Computed values

According to r2SCAN with HSE06 band edges, N on O's site in Bi2O2(SO4) (C2/c) (site 8f at 0.09 0.36 0.78) (remark: further charges may be stable) has an E(1-/0) - E_VBM of 0.94 eV and an E_CBM - E(1-/0) of 3.10 eV. According to r2SCAN+rVV10 with HSE06 band edges, S_P in BaP4Te2 (Pnma, no. 62) (Wyckoff 4c, x = 0.1, y = 0.25, z = 0.67) (remark: further charges may be stable) has an E(1-/1+) - E_VBM of 0.95 eV and an E_CBM - E(1-/1+) of 0.75 eV. At the HSE level, Vac_Ca in CaMg3SiN4 (I41/a, no. 88) (remark: further charges may be stable) shows an E(2-/1-) - E_VBM of 0.86 eV and an E_CBM - E(2-/1-) of 2.85 eV. At the r2SCAN+rVV10 with HSE06 band edges level, N_Te in stannite Cu2ZnSiTe4 shows an E(1-/0) - E_VBM of 0.04 eV and an E_CBM - E(1-/0) of 0.99 eV.